- SrAu2BiSb [P21/m]: r2SCAN+rVV10 abs. cross section per particle volume (small sphere in water, 400–700 nm) 13 μm²/μm³, abs. cross section per particle volume (small sphere in water, 700–1350 nm) 6.3 μm²/μm³
- AgZn [Cm]: r2SCAN meta-GGA abs. cross section per particle volume (small sphere in water, 400–700 nm) 15 μm²/μm³, abs. cross section per particle volume (small sphere in water, 700–1350 nm) 2.0 μm²/μm³
- La3Cu2Al4 [C2/m]: r2SCAN meta-GGA abs. cross section per particle volume (small sphere in water, 400–700 nm) 18 μm²/μm³, abs. cross section per particle volume (small sphere in water, 700–1350 nm) 5.3 μm²/μm³
- PdCuZnIn [F-43m]: r2SCAN meta-GGA abs. cross section per particle volume (small sphere in water, 400–700 nm) 28 μm²/μm³, abs. cross section per particle volume (small sphere in water, 700–1350 nm) 0.81 μm²/μm³
- Zr2Fe3Co [R-3m]: r2SCAN meta-GGA abs. cross section per particle volume (small sphere in water, 400–700 nm) 12 μm²/μm³, abs. cross section per particle volume (small sphere in water, 700–1350 nm) 3.6 μm²/μm³
- Y4PtIn12 [Im-3m]: r2SCAN meta-GGA abs. cross section per particle volume (small sphere in water, 400–700 nm) 13 μm²/μm³, abs. cross section per particle volume (small sphere in water, 700–1350 nm) 3.8 μm²/μm³
- Ca4Cu2Zn3 [C2/m]: r2SCAN meta-GGA abs. cross section per particle volume (small sphere in water, 400–700 nm) 38 μm²/μm³, abs. cross section per particle volume (small sphere in water, 700–1350 nm) 3.8 μm²/μm³
- HoAu4 [I4/m]: r2SCAN meta-GGA abs. cross section per particle volume (small sphere in water, 400–700 nm) 18 μm²/μm³, abs. cross section per particle volume (small sphere in water, 700–1350 nm) 4.4 μm²/μm³
- Sc2Mg2Rh [I4/mmm]: r2SCAN meta-GGA abs. cross section per particle volume (small sphere in water, 400–700 nm) 19 μm²/μm³, abs. cross section per particle volume (small sphere in water, 700–1350 nm) 5.6 μm²/μm³
- IrAg2Ga8 [C2/m]: r2SCAN meta-GGA abs. cross section per particle volume (small sphere in water, 400–700 nm) 10 μm²/μm³, abs. cross section per particle volume (small sphere in water, 700–1350 nm) 3.2 μm²/μm³
- Hf4ZnAlC2 [P-6m2]: r2SCAN meta-GGA abs. cross section per particle volume (small sphere in water, 400–700 nm) 18 μm²/μm³, abs. cross section per particle volume (small sphere in water, 700–1350 nm) 6.3 μm²/μm³
- Mg6Pt2Sn [Immm]: r2SCAN meta-GGA abs. cross section per particle volume (small sphere in water, 400–700 nm) 18 μm²/μm³, abs. cross section per particle volume (small sphere in water, 700–1350 nm) 3.0 μm²/μm³
- VNiIrGa [I-4m2]: r2SCAN meta-GGA abs. cross section per particle volume (small sphere in water, 400–700 nm) 8.4 μm²/μm³, abs. cross section per particle volume (small sphere in water, 700–1350 nm) 3.9 μm²/μm³
- YTe2 [P4/nmm]: r2SCAN+rVV10 abs. cross section per particle volume (small sphere in water, 400–700 nm) 11 μm²/μm³, abs. cross section per particle volume (small sphere in water, 700–1350 nm) 11 μm²/μm³
- SrGaSn [P-6m2]: r2SCAN meta-GGA abs. cross section per particle volume (small sphere in water, 400–700 nm) 13 μm²/μm³, abs. cross section per particle volume (small sphere in water, 700–1350 nm) 12 μm²/μm³
- ScZnAl2 [Cmcm]: r2SCAN meta-GGA abs. cross section per particle volume (small sphere in water, 400–700 nm) 13 μm²/μm³, abs. cross section per particle volume (small sphere in water, 700–1350 nm) 4.6 μm²/μm³